| Crystal | System | Theory | Remark | ECoN in cation layer 7 (numbered from the side with the higher vacuum level) | ECoN in cation layer 8 (numbered from the side with the higher vacuum level) |
|---|---|---|---|---|---|
| free-standing (110) slab of polar orthorhombic (Pca21) Hf0.5Zr0.5O2 with 8 cation layers | polar c axis, layer-by-layer Hf/Zr ordering, 2 adsorbed H2O per face per 37 Å² surface unit cell | r²SCAN+rVV10 | not checked against measurements; sensitive to the arrangement of H | 6.6 | 6.1 |